Calculated properties

hybrid DFT (HSE06) gives monoclinic AlBGaN3 in Cc a calculated largest gap near E_F of 5.315 eV and a calculated electronic gap between occupied and empty levels of 5.315 eV.
MACE-MPA-0 (machine-learned potential) predicts that monoclinic NiSi3TiZr in Pm has a volume of 15.3 Å³/atom.
r²SCAN+SOC gives a (11-20)-oriented surface of hexagonal CaGaPt in P-6m2 (10.7 Å film) a workfunction of 3.65 eV.
hybrid DFT (HSE06) gives InGaSSe in Pmn21 a calculated largest gap near E_F of 1.867 eV and a calculated electronic gap between occupied and empty levels of 1.867 eV.
MACE-MPA-0 (machine-learned potential) gives rhenium substituting for manganese (next to 12 Ni) in tetragonal Co2FeMn2Ni7 in P4mm (1 in 8) an energy of substitution of 0.65 eV.
DFT (r2SCAN) predicts that germanium substituting for gallium (site 1 of 2) in triclinic CdGa2Se2Te2 in P1 (1 in 10) has a cell spin magnetic moment of 1 Bohr magnetons and a maximum site-projected spin moment of 0.138 Bohr magnetons.
hybrid DFT (HSE06) predicts that a neutral vacant tin site in cubic AuCuSn in F-43m (24-atom cell) (remark: doubtful) has an electronic DOS in a window of about ±0.4 eV centered on the Fermi energy of 0.325 states/eV per atom.
DFT (r2SCAN) gives oxygen substituting for nitrogen (site 2 of 2) in rhombohedral Hf5N4 in R-3m (1 in 16) an energy of substitution of -0.93 eV.
DFT-PBEsol gives orthorhombic Se4WZn in Pnc2 an electronic DOS in a window of about ±0.4 eV centered on the Fermi energy of 0.429 states/eV per atom.
hybrid DFT (HSE06) predicts that Cs3CdCl5 in I4/mcm has a calculated largest gap near E_F of 4.812 eV and a calculated electronic gap between occupied and empty levels of 4.812 eV.
PET-OMAD-S (machine-learned potential) gives arsenic substituting for bismuth in cubic BiCu4Mg in F-43m (1 in 4) an energy of substitution of -0.09 eV.
SevenNet-l3i5 (machine-learned potential) predicts that a neutral vacant oxygen site (next to 1 Ge and 2 Sn) in monoclinic ordered Sn0.5Ge0.5O2 in C2/m (36-atom cell, from the pure elements) has an energy of formation of 4.00 eV.